Calculated properties

With r2SCAN, we obtain for WCl₅ [C2/m] a cell volume per atom of 27.7 Å^3/atom.